* bare C54-phase TiSi₂(001), surface Ti atom (bonded to 8 Si, and to N of the adsorbate; 0.1 Å above the adsorbate-free surface's top heavy atom) beside intact adsorbed SiMe2(NMe2)2, coverage 0.64 × 10¹⁴ cm⁻²: r2SCAN on r2SCAN+rVV10 geometries (remark: the thin slab distorts; the surface is metastable, as it has a lower form) Bader atomic charge q(Ti) in the electronic ground state 1.32 e, Bader charge of Ti with the core hole (hole charge included) 0.92 e
* TiN(111) with a complete O monolayer at the would-be N positions and 1/3 ML of H bound to O, Ti atom (bonded to 4 Cl, and to O of the surface) of intact adsorbed TiCl4, coverage 1.08 × 10¹⁴ cm⁻²: r2SCAN on r2SCAN+rVV10 geometries (remark: an idealized termination) Bader atomic charge q(Ti) in the electronic ground state 2.07 e, Bader charge of Ti with the core hole (hole charge included) 1.72 e, gain in QTAIM electron population of the adsorbate due to the core hole (exaggerates the charge transfer) 1.17
* amorphous HfO2 and amorphous SiO2 between TiN(001) electrodes with 1.7 more O per nm², Ti atom (bonded to 6 N at 1.89 to 2.28 Å; bonded to the added N; in the electrode's outer plane against the amorphous HfO2) at N on O's site (2.0 Å into the amorphous HfO2 from the electrode's outer plane) in a stack: r²SCAN (remark: one small model of the interface) net atomic charge of Ti from Bader analysis of the ground state 1.99 e
* amorphous HfO₂ capacitor with TiN(001) electrodes and 5.2 excess O atoms per nm², Ti atom (bonded to 4 N at 2.02 to 2.20 Å and 2 O at 2.07 to 2.23 Å; 2.2 Å from the defect's centre; in the electrode's outer plane) at an N vacancy (in the electrode's outer plane) in a stack: r²SCAN (remark: one small model of the interface; the stack has a lower, rebuilt form; atoms move off their sites) net atomic charge of Ti from Bader analysis of the ground state 2.04 e
* anatase TiO2 (space group I41/amd), Al on Ti's site next to F on O's site, charge 0, atom: Ti with 5 O at 1.83 to 1.98 Å and 1 F at 2.09 Å, 2.1 Å from the defect: r²SCAN ground-state q_Bader(Ti) 2.32 e, change in Ti Bader charge relative to the perfect crystal -0.01 e